Calculated properties

[r2SCAN+rVV10] otherwise hydrogen-terminated Si(001) 2x1 surface, reaction AsH2* + H* → AsH* + H2(g) (elimination from an adsorbed fragment; the group's H leaves with the other site's H) at neighbouring atoms of two dimers in one row (Si-AsH2 and Si-H), lateral cell area of 2.36 nm² (remark: its electronic state is in doubt; the saddle may be that of another motion): zero-point correction to the activation barrier = -0.09 eV
[r2SCAN+rVV10] (101) surface of α-cristobalite SiO2 with 4.9 F/nm², ligand transfer F* + NbCl5 → Cl* + NbFCl4, which hands Cl to a top Si atom (originally bonded to 3 O and 1 F), A = 1.63 nm² per surface cell: ZPVE correction to the activation barrier from the adsorbed state = -0.01 eV, ZPE(TS) − ZPE(separated reactants) = 0.01 eV, ZPVE correction to the adsorption energy before reaction = 0.02 eV, zero-point energy correction to the reaction energy, from separated reactants to separated products = -0.02 eV
[r2SCAN+rVV10] Ge(001)-(2×1) with no spectator adsorbates around the reaction site, reaction H* + H* → H2(g) (recombinative desorption) at the two atoms of one dimer (Ge-H and Si-H), lateral cell area of 2.56 nm² (remark: other bonds change too; the surface rearranged as it relaxed): zero-point correction to the activation barrier = -0.10 eV, ZPE(separated products) − ZPE(initial state) = -0.15 eV